Computed values

Compound  Space group  System  Functional  Remark  Result
L11 NiCu  -  -  PW91  -  mean Fermi velocity 3.521 10⁵ m/s; largest spin moment on one atom 0.000 μB
Hf2AgCd  P4mm, #99  (001)-plane biaxial strain: +3%  SCAN  -  mean Fermi velocity 5.818 10⁵ m/s; energy relative to the unstrained cell 9.049 meV/atom; mean in-plane stress, positive in tension 2.815 GPa
α-Ta2C  -  (0001)-plane biaxial strain: -2%  WC  doubtful  mean Fermi velocity 3.892 10⁵ m/s
IrAl3  R-3m  -1.6% uniaxial strain along [1-100]  LAK  doubtful  mean Fermi velocity 6.915 10⁵ m/s
GaAlNSb  R3m  -  GGA-PBE  doubtful  mean Fermi velocity 4.971 10⁵ m/s
AuPdSnBi  P3m1, #156  same cell size and shape as AuCuSnBi  GGA-PBE  doubtful  mean Fermi velocity 7.895 10⁵ m/s
AgF  Fm-3m, #225  same cell size and shape as NaF  GGA-PBEsol  -  mean Fermi velocity 2.359 10⁵ m/s
PbTaGe2  Pmm2, #25  -  GGA-PBEsol  -  mean Fermi velocity 3.547 10⁵ m/s